{"formula": "tetragonal Zr2Pd9Hg", "sg": "P4/mmm", "xc": "DFT-r2SCAN", "calculated density [g/cm3]": 11.53, "formation energy ΔEcp relative to the most competing phases [meV/atom]": -11, "cohesive energy [eV atom⁻¹]": 4.72, "total DOS at the Fermi energy [per eV per atom]": 0.27}
{"formula": "low-temperature monoclinic barium bismuthate", "sg": "P2_1/c", "xc": "DFT-r2SCAN", "calculated density [g/cm3]": 7.90, "formation energy ΔEcp relative to the most competing phases [meV/atom]": -21, "cohesive energy [eV atom⁻¹]": 4.56, "lab value": "BaBiO3 (orthorhombic): density 7.88 g/cm³"}
{"formula": "rhombohedral La2IrI2", "sg": "R-3m", "xc": "DFT-r2SCAN", "calculated density [g/cm3]": 6.68, "formation energy ΔEcp relative to the most competing phases [meV/atom]": 59, "cohesive energy [eV atom⁻¹]": 4.85, "total DOS at the Fermi energy [per eV per atom]": 0.64}
{"formula": "hexagonal Nb14Al6BC7", "sg": "P6_3/m", "xc": "DFT-r2SCAN", "calculated density [g/cm3]": 6.48, "cohesive energy [eV atom⁻¹]": 6.62, "total DOS at the Fermi energy [per eV per atom]": 0.366}
{"formula": "tetragonal K2TaNCl4", "sg": "P4mm", "xc": "r2SCAN+rVV10", "calculated density [g/cm3]": 3.45, "cohesive energy [eV atom⁻¹]": 4.31}
{"formula": "Ba2Cu2Ga", "sg": "Immm", "xc": "DFT-PBEsol", "calculated density [g/cm3]": 6.06, "total DOS at the Fermi energy [per eV per atom]": 0.77}
{"formula": "rhombohedral PdHf8Ge4Te8", "sg": "R-3m", "xc": "DFT-r2SCAN", "calculated density [g/cm3]": 9.04, "formation energy ΔEcp relative to the most competing phases [meV/atom]": 66, "cohesive energy [eV atom⁻¹]": 5.05, "total DOS at the Fermi energy [per eV per atom]": 0.32}
{"formula": "Ba24PaZr2TcO32", "sg": "P4/mmm", "xc": "DFT-r2SCAN", "calculated density [g/cm3]": 5.66, "formation energy ΔEcp relative to the most competing phases [meV/atom]": 73, "cohesive energy [eV atom⁻¹]": 5.62}
{"formula": "Na4Rh2As4F", "sg": "P4/mnc", "xc": "r2SCAN+rVV10", "calculated density [g/cm3]": 5.10, "formation energy ΔEcp relative to the most competing phases [meV/atom]": 168, "cohesive energy [eV atom⁻¹]": 3.51, "total DOS at the Fermi energy [per eV per atom]": 0.25}
{"formula": "tetragonal Ba4TiBi4", "sg": "P-42_1c", "xc": "r2SCAN+rVV10", "calculated density [g/cm3]": 6.18, "formation energy ΔEcp relative to the most competing phases [meV/atom]": 176, "cohesive energy [eV atom⁻¹]": 3.51}
{"formula": "orthorhombic TlYZnS3", "sg": "Cmcm", "xc": "DFT-r2SCAN", "calculated density [g/cm3]": 5.08, "formation energy ΔEcp relative to the most competing phases [meV/atom]": 47, "cohesive energy [eV atom⁻¹]": 4.19}
{"formula": "rhombohedral InGa6Se10", "sg": "R32", "xc": "r2SCAN+rVV10", "calculated density [g/cm3]": 4.99, "formation energy ΔEcp relative to the most competing phases [meV/atom]": 11, "cohesive energy [eV atom⁻¹]": 3.48}
{"formula": "monoclinic V16Mo16O87Te", "sg": "Cm", "xc": "r2SCAN+rVV10", "calculated density [g/cm3]": 3.84, "formation energy ΔEcp relative to the most competing phases [meV/atom]": 106, "cohesive energy [eV atom⁻¹]": 5.72}
{"formula": "rhombohedral GaCr(BO3)2", "sg": "R-3", "xc": "DFT-r2SCAN", "calculated density [g/cm3]": 4.61, "formation energy ΔEcp relative to the most competing phases [meV/atom]": 1, "cohesive energy [eV atom⁻¹]": 6.01}
{"formula": "SrLa6Zr7N14", "sg": "R-3", "xc": "DFT-r2SCAN", "calculated density [g/cm3]": 7.13, "cohesive energy [eV atom⁻¹]": 6.45, "total DOS at the Fermi energy [per eV per atom]": 0.26}
{"formula": "orthorhombic Cr2RhO6", "sg": "Cmmm", "xc": "SCAN", "calculated density [g/cm3]": 5.74, "total DOS at the Fermi energy [per eV per atom]": 0.21}